Computed values

trigonal Ag$_{2}$CuLi$_{3}$At$_{6}$ (P31m, no. 157) by PBEsol -> hole mass (harmonic mean over directions) 0.343 m_e
rhombohedral nickel carbodiimide (NiCN$_{2}$) (R$\bar{3}$m, no. 166) by LMBJ -> hole mass (harmonic mean over directions) 0.814 m_e, largest spin moment on one atom 1.695 μB
monoclinic ordered IrBiSe$_{0.5}$S$_{0.5}$ (P2$_{1}$, no. 4) by r2SCAN+D3(BJ) (remark: doubtful) -> hole mass (harmonic mean over directions) 0.360 m_e
tetragonal Ba$_{5}$Sb$_{2}$OS (P4/mmm, no. 123) by AM05 -> hole mass (harmonic mean over directions) 0.217 m_e, shear modulus (Hill average) 22.30 GPa, Young's modulus (Hill average) 55.92 GPa, elastic constant C11 73.18 GPa, elastic constant C12 19.18 GPa
monoclinic SnY$_{2}$S$_{4}$ (C2/m, no. 12) by r2SCAN -> hole mass (harmonic mean over directions) 0.592 m_e
rhombohedral ScAg$_{2}$NaCl$_{6}$ (R$\bar{3}$, no. 148) by LDA (remark: doubtful) -> hole mass (harmonic mean over directions) 1.851 m_e
Mg2PbI6 (C2/m) by optPBE-vdW -> hole mass (harmonic mean over directions) 1.044 m_e
Ba2CaTe3 (P-3m1) by r2SCAN -> hole mass (harmonic mean over directions) 0.433 m_e
orthorhombic CdCa$_{2}$O$_{3}$ (Immm, no. 71) by PBEsol -> hole mass (harmonic mean over directions) 1.100 m_e, shear modulus (Hill average) 66.37 GPa, Young's modulus (Hill average) 168.8 GPa, Poisson's ratio (Hill average) 0.272, longitudinal speed of sound in a polycrystal 6.520 km/s
tetragonal WCaS$_{4}$ (I4$_{1}$/a, no. 88) by optB88-vdW -> hole mass (harmonic mean over directions) 1.273 m_e
Hf2SnPbO8 (C2) by SOGGA -> hole mass (harmonic mean over directions) 2.453 m_e
rhombohedral GeBiTe$_{3}$ (R$\bar{3}$, no. 148) by r2SCAN+D3(BJ) -> hole mass (harmonic mean over directions) 0.520 m_e